Computed values

Formula, Space group, Functional, Remark, Electron band mass [mₑ]
rhombohedral AlNaO6PbSn, R3, r²SCAN, -, 0.28
orthorhombic ClGeI3Rb2, Immm, vdW-DF2, -, 0.19
cubic LiRhSnZr, F-43m, LDA, -, 2.88
monoclinic Cu6S4Se3TeV2, Cm, GGA-PBEsol, doubtful, 1.46
monoclinic Ag3Sc3Se4Te2, C2/m, LAK, doubtful, 0.66
monoclinic Al2S3, Cm, HLE16, -, 0.52
tetragonal AlAsS4, I-4, GGA-PBEsol, -, 0.62
hexagonal AlAsCaO, P63mc, r²SCAN, -, 0.32